compound & space group & system & method & remark & result \\
\hline
ordered AlSb$_{0.5}$As$_{0.5}$ & P$\bar{4}$m2 & superlattice with a 1 + 1 repeat & r²SCAN & - & E$_f$ -0.41 eV/atom \\
C2 Cr1 Fe1 & P$\bar{6}$m2 & - & BLYP & - & density of electronic states g(E) within roughly 0.4 eV on either side of the Fermi level 0.647 states/eV per atom; electron spin polarization in an energy window around E$_F$ 7.00 %; maximum local spin moment 1.504 μ_B \\
Cr1 V1 & P4/nmm & superlattice with a 2 + 2 repeat & LDA & - & mean atomic volume 11.7 Å3/atom \\
Ag1 Cu1 Ga2 O4 & P3m1 & superlattice with a 2 + 2 repeat & MACE-MPA-0 (machine-learned potential) & - & mean atomic volume 13.2 Å3/atom \\
Mo1 S1 Se1 & - & two-dimensional (2D) nanosheet & PBE & doubtful & electron affinity χ 4.35 eV \\
Cu3 Se1 Te1 & Pmm2 & superlattice with a 3 + 3 repeat & r²SCAN & - & density of electronic states g(E) within roughly 0.4 eV on either side of the Fermi level 0.408 states/eV per atom \\
ordered SnTe$_{0.25}$S$_{0.25}$Se$_{0.5}$ & P4/mmm & superlattice with a 1 + 1 repeat & SevenNet-l3i5 (machine-learned potential) & - & mean atomic volume 28.3 Å3/atom \\
Bi1 Sc1 Se2 Te1 & - & two-dimensional (2D) nanosheet, bilayer, parallel stacking, Te above subsurface Se & LDA & doubtful: the gap is so narrow that the bands may be crossed or inverted & calculated E$_{gap}$ 0.12 eV \\
Se1 Te1 V1 & - & two-dimensional (2D) nanosheet, bilayer, one layer rotated by 180°, Se directly above V & PBE+D3(BJ) & doubtful & density of electronic states g(E) within roughly 0.2 eV on either side of the Fermi level 0.343 states/eV per atom; electron spin polarization in an energy window around E$_F$ -25.71 % \\
ordered K$_{0.5}$Na$_{0.5}$Ta$_{0.5}$Nb$_{0.5}$O$_3$ & R3 & superlattice with a 2 + 2 repeat & SevenNet-l3i5 (machine-learned potential) & - & E$_f$ -2.54 eV/atom \\
Co2 Ir1 Pd1 Si4 & Pm & superlattice with a 1 + 1 repeat & PBE & - & mean nearest-neighbour (NN) distance of iridium for a coordination number of 12 2.724 angstrom; mean nearest-neighbour (NN) distance of palladium for a coordination number of 12 2.742 angstrom \\
C1 Sn1 & P6$_3$mc & - & PBE & - & reciprocal of the direction-averaged inverse hole effective mass 0.186 m_e \\
Ge1 Si1 Zr1 & Fdd2 & - & MS2 & - & density of electronic states g(E) within roughly 0.4 eV on either side of the Fermi level 0.331 states/eV per atom \\
Cs1 Hf2 La1 O6 & Amm2 & - & MACE-MPA-0+D3(BJ) (machine-learned potential) & - & mean atomic volume 14.4 Å3/atom \\
WTiO4 & Cmmm & - & PBE & - & E$_f$ -2.39 eV/atom \\
ordered Cs$_{0.5}$Rb$_{0.5}$CaYTe$_3$ & Amm2 & superlattice with a 1 + 1 repeat & r2SCANh & - & calculated E$_{gap}$ 2.34 eV \\
Al1 Ga1 In1 P3 & Pc & superlattice with a 2 + 2 repeat & PBEsol & - & E$_f$ -0.38 eV/atom \\
Nb1 S2 & - & two-dimensional (2D) nanosheet, parallel bilayer, S-on-S stacking & rVV10 & - & lattice parameter a 3.411 angstrom; nearest-neighbor distance averaged over all atoms 2.504 angstrom; thickness between the outermost atoms 9.523 angstrom; interlayer separation d (center to center) 6.426 angstrom \\
C & - & two-dimensional (2D) nanosheet, parallel bilayer, C-on-C stacking & rev-vdW-DF2 & - & lattice parameter a 2.468 angstrom; nearest-neighbor distance averaged over all atoms 1.425 angstrom; thickness between the outermost atoms 3.575 angstrom; interlayer separation d (center to center) 3.575 angstrom \\
CuAu-ordered GaP$_{0.5}$As$_{0.5}$ & - & - & PBEsol & - & reciprocal of the direction-averaged inverse hole effective mass 0.144 m_e \\
TaNbVC2 & R3m & - & r²SCAN & - & lattice parameter a 3.093 angstrom; lattice constant c 21.66 angstrom; density ρ 9.681 g/cc; nearest-neighbor distance averaged over all atoms 2.143 angstrom; mean nearest-neighbour (NN) distance of niobium for a coordination number of 3 2.144 angstrom \\
Ge1 S1 Se1 & - & two-dimensional (2D) nanosheet & PBE+D3(BJ) & - & E$_f$ -0.15 eV/atom \\
Y2In & P63/mmc & - & AM05 & doubtful & density of electronic states g(E) within roughly 0.4 eV on either side of the Fermi level 1.094 states/eV per atom \\
AlGaN2 & P3m1 & 1 + 1 superlattice & GW (G0W0 from PBE) & - & calculated E$_{gap}$ 4.29 eV \\